Simulation summary

| Formula | Case | Theory | Remark | Result |
|---|---|---|---|---|
| amorphous indium gallium zinc oxide with an atomic ratio of In:Ga:Zn = 3:1:2 | O atom (bonded to 2 In, 1 Ga and 1 Zn; 2.96 Å from the defect) at an O vacancy holding two H (charge +2; as one H on metal and a hydroxyl; the missing O was bonded to 4 In; nearest metals In at 2.0 Å, In at 2.2 Å, In at 2.3 Å, In at 2.5 Å and Ga at 3.5 Å) | HSE06 on r²SCAN geometries | such values missed their lab check; a learned potential made the glass; includes a lasting rearrangement of the glass | ¹⁷O quadrupolar coupling constant C_Q 2.96 MHz |
| two-atom system of uncharged Br and Os in free space | lowest electronic state found, classical scattering, repulsive part of the potential, vs. center-of-mass energy | scalar-relativistic r²SCAN | not checked against measurements | elastic momentum-transfer cross section Q_m at 100 eV 4.84 Å²; elastic momentum-transfer cross section Q_m at 300 eV 3.17 Å²; elastic momentum-transfer cross section Q_m at 1000 eV 1.80 Å²; elastic momentum-transfer cross section Q_m at 3000 eV 0.998 Å² |
| amorphous indium gallium zinc oxide with an atomic ratio of In:Ga:Zn = 1:1:4 | O atom (bonded to 1 In and 2 Zn; to 2 In and 2 Zn without the defect; 3.30 Å from the defect) at an O vacancy holding one H (charge +1; as H on metal; the missing O was bonded to 1 In, 1 Ga and 1 Zn; nearest metals In at 1.8 Å, Zn at 2.5 Å, Ga at 2.6 Å, In at 3.2 Å and Zn at 3.4 Å) | LAK on r²SCAN geometries | such values missed their lab check; a learned potential made the glass | ¹⁷O quadrupolar coupling constant C_Q 4.33 MHz |
| bare amorphous HfO2 surface | reaction Hf* + WF6(g) → [1 W in Hf's place, with 2 F adsorbed]* + HfF4(g) at a top Hf atom (originally bonded to 5 O), simulation cell with a 1.19 nm² cross-section parallel to the surface | r²SCAN+rVV10 | not checked against measurements; one patch of a glass that a learned potential made | reaction energy for the conversion step -2.63 eV |